Relaxed structures from a DFT study of an adlayer of MeCp on Ir(100)

They can include metastable forms and reference structures, such as a clean host or a free molecule. Learned potentials proposed many of the starting structures, and made any amorphous part.

A slab (C36H42Ir125), relaxed in rev-vdW-DF2 with the first 75 atoms held:
203
Lattice="13.643 0 0 0 13.643 0 0 0 27.5" pbc="T T F"
Ir 0 0 6
Ir 2.729 0 6
Ir 5.457 0 6
Ir 8.186 0 6
Ir 10.914 0 6
Ir 0 2.729 6
Ir 2.729 2.729 6
Ir 5.457 2.729 6
Ir 8.186 2.729 6
Ir 10.914 2.729 6
Ir 0 5.457 6
Ir 2.729 5.457 6
Ir 5.457 5.457 6
Ir 8.186 5.457 6
Ir 10.914 5.457 6
Ir 0 8.186 6
Ir 2.729 8.186 6
Ir 5.457 8.186 6
Ir 8.186 8.186 6
Ir 10.914 8.186 6
Ir 0 10.914 6
Ir 2.729 10.914 6
Ir 5.457 10.914 6
Ir 8.186 10.914 6
Ir 10.914 10.914 6
Ir 1.364 1.364 7.929
Ir 4.093 1.364 7.929
Ir 6.822 1.364 7.929
Ir 9.55 1.364 7.929
Ir 12.279 1.364 7.929
Ir 1.364 4.093 7.929
Ir 4.093 4.093 7.929
Ir 6.822 4.093 7.929
Ir 9.55 4.093 7.929
Ir 12.279 4.093 7.929
Ir 1.364 6.822 7.929
Ir 4.093 6.822 7.929
Ir 6.822 6.822 7.929
Ir 9.55 6.822 7.929
Ir 12.279 6.822 7.929
Ir 1.364 9.55 7.929
Ir 4.093 9.55 7.929
Ir 6.822 9.55 7.929
Ir 9.55 9.55 7.929
Ir 12.279 9.55 7.929
Ir 1.364 12.279 7.929
Ir 4.093 12.279 7.929
Ir 6.822 12.279 7.929
Ir 9.55 12.279 7.929
Ir 12.279 12.279 7.929
Ir 0 0 9.859
Ir 2.729 0 9.859
Ir 5.457 0 9.859
Ir 8.186 0 9.859
Ir 10.914 0 9.859
Ir 0 2.729 9.859
Ir 2.729 2.729 9.859
Ir 5.457 2.729 9.859
Ir 8.186 2.729 9.859
Ir 10.914 2.729 9.859
Ir 0 5.457 9.859
Ir 2.729 5.457 9.859
Ir 5.457 5.457 9.859
Ir 8.186 5.457 9.859
Ir 10.914 5.457 9.859
Ir 0 8.186 9.859
Ir 2.729 8.186 9.859
Ir 5.457 8.186 9.859
Ir 8.186 8.186 9.859
Ir 10.914 8.186 9.859
Ir 0 10.914 9.859
Ir 2.729 10.914 9.859
Ir 5.457 10.914 9.859
Ir 8.186 10.914 9.859
Ir 10.914 10.914 9.859
Ir 1.334 1.339 11.808
Ir 4.1 1.336 11.828
Ir 6.786 1.381 11.821
Ir 9.546 1.382 11.799
Ir 12.269 1.367 11.782
Ir 1.33 4.085 11.809
Ir 4.101 4.073 11.796
Ir 6.773 4.101 11.84
Ir 9.56 4.104 11.81
Ir 12.276 4.105 11.815
Ir 1.359 6.799 11.806
Ir 4.12 6.792 11.805
Ir 6.816 6.819 11.8
Ir 9.548 6.826 11.799
Ir 12.288 6.831 11.776
Ir 1.353 9.544 11.815
Ir 6.82 9.545 11.82
Ir 4.112 9.556 11.806
Ir 9.549 9.555 11.807
Ir 12.303 9.564 11.802
Ir 1.364 12.267 11.791
Ir 4.106 12.258 11.813
Ir 6.828 12.278 11.776
Ir 9.567 12.298 11.789
Ir 12.307 12.294 11.819
Ir 8.221 0.022 13.616
Ir 10.937 0.026 13.645
Ir 2.67 2.677 13.603
Ir 8.15 2.76 13.599
Ir 2.712 5.463 13.613
Ir 8.167 5.469 13.647
Ir 2.759 8.148 13.582
Ir 10.961 8.214 13.63
Ir 10.934 10.935 13.606
Ir 8.234 10.96 13.648
Ir 2.719 13.587 13.641
Ir 13.588 2.701 13.653
Ir 10.933 5.527 13.655
Ir 13.629 5.451 13.69
Ir 5.446 8.148 13.68
Ir 0.039 8.211 13.677
Ir 8.244 8.218 13.696
Ir 2.787 10.834 13.701
Ir 5.529 10.911 13.679
Ir 13.639 10.964 13.695
Ir 5.451 13.61 13.699
Ir 5.449 2.693 13.827
Ir 10.809 2.803 13.761
Ir 5.402 5.434 14.005
Ir 0.012 0.046 14.087
C 2.863 4.111 15.471
C 11.17 0.69 15.643
C 2.889 2.638 15.634
C 7.853 6.099 15.648
C 11.526 6.215 15.611
C 11.578 7.728 15.602
C 2.515 12.853 15.626
C 8.062 13.076 15.625
C 6.772 0.088 15.676
C 12.656 0.9 15.742
C 12.946 2.377 15.654
C 4.253 4.628 15.684
C 12.957 5.752 15.736
C 6.358 6.202 15.737
C 8.346 7.49 15.716
C 5.954 7.653 15.705
C 13.014 8.098 15.718
C 7.226 8.383 15.675
C 1.701 10.617 15.728
C 2.896 11.418 15.736
C 6.336 11.403 15.651
C 0.486 11.463 15.736
C 7.856 11.591 15.663
C 5.724 12.754 15.709
C 10.571 2.041 15.806
C 4.298 2.262 15.77
C 11.621 3.013 15.766
C 1.027 12.874 15.753
C 5.123 3.423 15.918
H 2.019 4.614 15.943
C 0.15 6.914 15.919
H 6.659 1.114 15.997
H 8.416 2.05 16.037
H 2.311 6.911 15.961
H 7.268 9.394 16.032
H 1.705 9.572 16.028
H 4.576 1.303 16.2
H 2.113 2.104 16.191
H 11.461 3.985 16.215
H 9.28 7.745 16.203
H 13.307 9.002 16.242
H 3.803 11.073 16.23
H 8.883 13.486 16.21
H 0.098 2.748 16.322
H 13.209 4.857 16.307
H 8.344 5.373 16.31
H 10.796 5.781 16.312
H 10.925 8.264 16.305
H 5.922 10.661 16.343
H 4.809 12.919 16.271
H 10.78 13.536 16.294
H 3.026 13.559 16.295
H 12.274 10.473 16.443
H 4.25 5.391 16.469
C 9.327 2.329 16.587
H 5.985 5.702 16.631
H 4.596 9.121 16.58
H 9.765 11.414 16.629
H 13.009 0.491 16.694
H 7.128 3.906 16.661
C 1.452 6.924 16.655
H 4.047 7.45 16.711
C 4.937 8.089 16.741
H 8.881 9.898 16.706
C 8.757 10.984 16.739
C 12.997 11.242 16.738
H 0.771 13.404 16.677
H 9.261 3.404 16.805
H 12.422 12.171 16.838
C 6.203 3.42 16.974
H 6.448 2.396 17.287
H 1.531 6.053 17.325
H 1.531 7.832 17.273
H 9.338 1.78 17.548
H 13.406 10.989 17.735
H 8.377 11.257 17.744
H 5.377 8.017 17.755
H 5.825 3.935 17.876

A slab (C36H42Ir125), relaxed in rev-vdW-DF2 with the first 75 atoms held:
203
Lattice="13.643 0 0 0 13.643 0 0 0 27.5" pbc="T T F"
Ir 0 0 6
Ir 2.729 0 6
Ir 5.457 0 6
Ir 8.186 0 6
Ir 10.914 0 6
Ir 0 2.729 6
Ir 2.729 2.729 6
Ir 5.457 2.729 6
Ir 8.186 2.729 6
Ir 10.914 2.729 6
Ir 0 5.457 6
Ir 2.729 5.457 6
Ir 5.457 5.457 6
Ir 8.186 5.457 6
Ir 10.914 5.457 6
Ir 0 8.186 6
Ir 2.729 8.186 6
Ir 5.457 8.186 6
Ir 8.186 8.186 6
Ir 10.914 8.186 6
Ir 0 10.914 6
Ir 2.729 10.914 6
Ir 5.457 10.914 6
Ir 8.186 10.914 6
Ir 10.914 10.914 6
Ir 1.364 1.364 7.929
Ir 4.093 1.364 7.929
Ir 6.822 1.364 7.929
Ir 9.55 1.364 7.929
Ir 12.279 1.364 7.929
Ir 1.364 4.093 7.929
Ir 4.093 4.093 7.929
Ir 6.822 4.093 7.929
Ir 9.55 4.093 7.929
Ir 12.279 4.093 7.929
Ir 1.364 6.822 7.929
Ir 4.093 6.822 7.929
Ir 6.822 6.822 7.929
Ir 9.55 6.822 7.929
Ir 12.279 6.822 7.929
Ir 1.364 9.55 7.929
Ir 4.093 9.55 7.929
Ir 6.822 9.55 7.929
Ir 9.55 9.55 7.929
Ir 12.279 9.55 7.929
Ir 1.364 12.279 7.929
Ir 4.093 12.279 7.929
Ir 6.822 12.279 7.929
Ir 9.55 12.279 7.929
Ir 12.279 12.279 7.929
Ir 0 0 9.859
Ir 2.729 0 9.859
Ir 5.457 0 9.859
Ir 8.186 0 9.859
Ir 10.914 0 9.859
Ir 0 2.729 9.859
Ir 2.729 2.729 9.859
Ir 5.457 2.729 9.859
Ir 8.186 2.729 9.859
Ir 10.914 2.729 9.859
Ir 0 5.457 9.859
Ir 2.729 5.457 9.859
Ir 5.457 5.457 9.859
Ir 8.186 5.457 9.859
Ir 10.914 5.457 9.859
Ir 0 8.186 9.859
Ir 2.729 8.186 9.859
Ir 5.457 8.186 9.859
Ir 8.186 8.186 9.859
Ir 10.914 8.186 9.859
Ir 0 10.914 9.859
Ir 2.729 10.914 9.859
Ir 5.457 10.914 9.859
Ir 8.186 10.914 9.859
Ir 10.914 10.914 9.859
Ir 1.363 1.374 11.815
Ir 4.108 1.365 11.815
Ir 12.281 1.363 11.792
Ir 1.365 4.09 11.79
Ir 4.11 4.102 11.786
Ir 9.54 4.082 11.834
Ir 12.28 4.088 11.796
Ir 1.365 6.835 11.794
Ir 4.085 6.823 11.802
Ir 6.812 6.783 11.817
Ir 9.554 6.825 11.781
Ir 12.276 6.825 11.801
Ir 6.822 9.533 11.788
Ir 9.551 9.538 11.795
Ir 12.263 9.536 11.808
Ir 1.366 9.568 11.783
Ir 4.092 9.564 11.815
Ir 1.347 12.294 11.828
Ir 4.076 12.268 11.823
Ir 6.808 12.283 11.79
Ir 9.543 12.292 11.805
Ir 12.281 12.293 11.807
Ir 6.834 1.363 11.88
Ir 9.521 1.358 11.855
Ir 6.838 4.069 11.865
Ir 2.745 0.01 13.624
Ir 10.95 2.706 13.649
Ir 2.735 2.756 13.641
Ir 0.002 5.467 13.603
Ir 2.704 5.456 13.629
Ir 10.915 5.465 13.629
Ir 0.023 8.193 13.641
Ir 5.46 8.17 13.595
Ir 8.19 8.169 13.64
Ir 8.188 10.897 13.591
Ir 10.913 10.93 13.604
Ir 10.921 0.006 13.665
Ir 5.423 2.72 13.676
Ir 13.634 2.771 13.661
Ir 5.449 5.505 13.746
Ir 8.227 5.495 13.679
Ir 2.721 8.18 13.659
Ir 10.939 8.252 13.747
Ir 5.433 10.849 13.713
Ir 13.622 10.887 13.654
Ir 2.696 10.962 13.744
Ir 0.032 13.632 13.736
Ir 5.469 13.61 13.708
Ir 8.21 2.757 13.808
Ir 8.161 13.555 13.751
C 11.444 0.619 15.645
C 11.588 2.114 15.603
C 4.587 3.1 15.635
C 3.16 3.502 15.605
C 10.332 5.923 15.615
C 8.867 6.247 15.612
C 0.55 8.796 15.617
C 0.468 10.302 15.649
C 7.668 11.141 15.592
C 13.05 2.45 15.693
C 5.393 4.322 15.723
C 3.123 5.006 15.651
C 11.056 7.182 15.729
C 8.76 7.755 15.657
C 1.998 8.44 15.661
C 2.752 9.684 15.736
C 6.311 10.579 15.715
C 7.563 12.653 15.713
C 6.063 12.947 15.686
C 12.814 0.069 15.754
C 0.115 1.152 15.75
H 9.093 1.756 15.826
C 4.538 5.48 15.783
C 10.152 8.296 15.808
C 1.863 10.831 15.794
C 5.371 11.651 15.758
C 8.402 2.587 16.04
H 1.139 1.072 16.116
H 6.518 1.44 16.121
H 6.405 4.327 16.117
H 12.074 7.207 16.111
H 6.131 9.575 16.105
H 3.768 9.699 16.124
H 10.36 10.455 16.093
H 4.827 2.227 16.235
H 10.705 5.092 16.209
H 4.556 7.608 16.202
H 8.435 10.675 16.213
H 4.38 11.587 16.187
H 12.992 12.748 16.228
H 2.659 12.841 16.222
H 10.682 0.212 16.315
H 10.956 2.663 16.305
H 2.491 2.956 16.282
H 2.365 5.475 16.293
H 8.243 5.69 16.324
H 2.315 7.577 16.251
H 7.989 8.178 16.318
H 13.549 8.264 16.329
H 13.35 10.731 16.315
H 5.685 0.032 16.411
H 12.87 4.482 16.386
C 7.152 2.126 16.647
C 4.918 6.662 16.634
C 10.514 9.504 16.634
C 13.395 3.555 16.669
H 0.822 3.782 16.7
H 6.011 6.733 16.729
C 2.124 12.012 16.716
H 11.577 9.465 16.911
H 9.341 12.56 16.934
C 8.345 13.026 16.971
C 8.941 3.493 17.081
H 9.915 3.96 17.089
H 1.174 12.414 17.093
H 8.45 0.451 17.173
H 4.487 6.55 17.647
H 9.919 9.525 17.566
H 2.709 11.694 17.596
H 13.071 3.268 17.688
H 7.816 12.586 17.84
C 6.943 2.684 17.874
C 8.086 3.538 18.145
H 5.155 1.638 18.489
C 5.775 2.497 18.788
H 5.121 3.389 18.797
H 8.257 4.084 19.074
H 6.099 2.33 19.827

A slab (C36H42Ir125), relaxed in rev-vdW-DF2 with the first 75 atoms held:
203
Lattice="13.643 0 0 0 13.643 0 0 0 27.5" pbc="T T F"
Ir 0 0 6
Ir 2.729 0 6
Ir 5.457 0 6
Ir 8.186 0 6
Ir 10.914 0 6
Ir 0 2.729 6
Ir 2.729 2.729 6
Ir 5.457 2.729 6
Ir 8.186 2.729 6
Ir 10.914 2.729 6
Ir 0 5.457 6
Ir 2.729 5.457 6
Ir 5.457 5.457 6
Ir 8.186 5.457 6
Ir 10.914 5.457 6
Ir 0 8.186 6
Ir 2.729 8.186 6
Ir 5.457 8.186 6
Ir 8.186 8.186 6
Ir 10.914 8.186 6
Ir 0 10.914 6
Ir 2.729 10.914 6
Ir 5.457 10.914 6
Ir 8.186 10.914 6
Ir 10.914 10.914 6
Ir 1.364 1.364 7.929
Ir 4.093 1.364 7.929
Ir 6.822 1.364 7.929
Ir 9.55 1.364 7.929
Ir 12.279 1.364 7.929
Ir 1.364 4.093 7.929
Ir 4.093 4.093 7.929
Ir 6.822 4.093 7.929
Ir 9.55 4.093 7.929
Ir 12.279 4.093 7.929
Ir 1.364 6.822 7.929
Ir 4.093 6.822 7.929
Ir 6.822 6.822 7.929
Ir 9.55 6.822 7.929
Ir 12.279 6.822 7.929
Ir 1.364 9.55 7.929
Ir 4.093 9.55 7.929
Ir 6.822 9.55 7.929
Ir 9.55 9.55 7.929
Ir 12.279 9.55 7.929
Ir 1.364 12.279 7.929
Ir 4.093 12.279 7.929
Ir 6.822 12.279 7.929
Ir 9.55 12.279 7.929
Ir 12.279 12.279 7.929
Ir 0 0 9.859
Ir 2.729 0 9.859
Ir 5.457 0 9.859
Ir 8.186 0 9.859
Ir 10.914 0 9.859
Ir 0 2.729 9.859
Ir 2.729 2.729 9.859
Ir 5.457 2.729 9.859
Ir 8.186 2.729 9.859
Ir 10.914 2.729 9.859
Ir 0 5.457 9.859
Ir 2.729 5.457 9.859
Ir 5.457 5.457 9.859
Ir 8.186 5.457 9.859
Ir 10.914 5.457 9.859
Ir 0 8.186 9.859
Ir 2.729 8.186 9.859
Ir 5.457 8.186 9.859
Ir 8.186 8.186 9.859
Ir 10.914 8.186 9.859
Ir 0 10.914 9.859
Ir 2.729 10.914 9.859
Ir 5.457 10.914 9.859
Ir 8.186 10.914 9.859
Ir 10.914 10.914 9.859
Ir 6.798 1.348 11.815
Ir 9.528 1.327 11.818
Ir 1.35 1.383 11.8
Ir 4.094 1.371 11.813
Ir 12.253 1.367 11.78
Ir 1.339 4.118 11.815
Ir 4.092 4.097 11.798
Ir 6.801 4.09 11.801
Ir 9.535 4.069 11.813
Ir 12.274 4.083 11.805
Ir 4.088 6.85 11.793
Ir 6.824 6.818 11.776
Ir 9.547 6.815 11.801
Ir 12.302 6.826 11.796
Ir 1.338 6.864 11.835
Ir 6.829 9.541 11.816
Ir 9.567 9.516 11.8
Ir 12.318 9.528 11.817
Ir 1.376 9.564 11.808
Ir 4.124 9.57 11.818
Ir 1.349 12.295 11.827
Ir 4.101 12.291 11.818
Ir 6.817 12.282 11.796
Ir 9.549 12.254 11.797
Ir 12.294 12.271 11.803
Ir 2.7 0.068 13.647
Ir 8.153 2.704 13.6
Ir 13.598 2.705 13.645
Ir 10.914 5.447 13.579
Ir 2.723 5.502 13.59
Ir 5.428 5.485 13.615
Ir 8.169 8.15 13.648
Ir 10.954 10.885 13.594
Ir 10.923 13.591 13.649
Ir 13.603 0.033 13.654
Ir 5.48 2.733 13.693
Ir 10.831 2.726 13.733
Ir 2.656 2.827 13.705
Ir 0.015 5.432 13.733
Ir 8.199 5.4 13.716
Ir 10.94 8.15 13.67
Ir 2.753 8.224 13.654
Ir 5.473 8.153 13.701
Ir 8.29 10.849 13.661
Ir 0.005 10.899 13.693
Ir 5.493 10.916 13.684
Ir 2.796 10.986 13.7
Ir 8.227 13.612 13.714
Ir 5.37 0.063 13.815
Ir 0.051 8.241 14.079
C 12.923 0.631 15.603
C 3.008 0.81 15.63
C 4.507 0.856 15.642
C 13.02 2.135 15.61
C 11.272 5.747 15.594
C 5.841 5.955 15.617
C 11.236 7.246 15.619
C 7.54 7.676 15.629
C 2.556 8.999 15.623
C 6.958 10.86 15.577
C 6.076 12.032 15.557
C 6.991 13.223 15.585
C 11.448 0.298 15.688
C 2.554 2.213 15.735
C 4.943 2.308 15.727
C 11.642 2.64 15.74
C 3.685 3.082 15.694
C 7.176 5.332 15.709
C 12.696 5.352 15.7
C 8.171 6.349 15.731
C 6.037 7.458 15.692
C 1.072 9.103 15.738
C 3.051 10.387 15.729
C 0.651 10.549 15.718
C 1.93 11.283 15.72
C 8.364 11.272 15.712
C 8.36 12.746 15.674
C 10.72 1.57 15.86
C 13.513 6.497 15.933
C 12.631 7.684 15.852
H 3.646 4.117 16.033
H 6.625 9.913 15.977
H 8.552 1.585 16.054
H 7.343 4.33 16.088
H 1.966 12.302 16.08
H 6.738 0.456 16.17
H 13.007 4.426 16.166
H 10.555 5.19 16.209
H 9.13 6.219 16.213
H 4.013 10.622 16.178
H 5.217 12.043 16.231
H 13.587 0.123 16.318
H 1.647 2.494 16.255
H 0.073 2.567 16.338
H 11.408 3.549 16.279
H 5.04 5.556 16.254
H 2.03 6.667 16.28
H 10.485 7.714 16.267
H 3.03 8.273 16.282
H 7.929 8.444 16.305
H 11.153 13.073 16.287
H 9.094 13.262 16.283
H 2.558 0.13 16.365
H 4.909 0.24 16.455
H 9.449 9.533 16.454
H 10.344 11.05 16.482
C 9.454 1.834 16.627
H 12.699 8.469 16.602
H 12.322 10.424 16.621
C 9.348 10.608 16.637
H 0.767 8.617 16.665
H 6.871 2.346 16.797
C 1.12 6.288 16.758
C 13.279 10.94 16.776
H 13.076 12.016 16.771
C 5.821 2.632 16.929
H 9.395 2.908 16.864
H 1.271 5.208 16.903
C 5.401 8.011 16.966
H 5.251 9.099 16.981
H 5.787 3.7 17.177
H 4.431 7.535 17.163
H 9.448 1.271 17.578
H 9.057 10.771 17.692
H 5.432 2.087 17.81
H 1.014 6.753 17.754
H 6.056 7.756 17.821
H 0.019 10.673 17.781
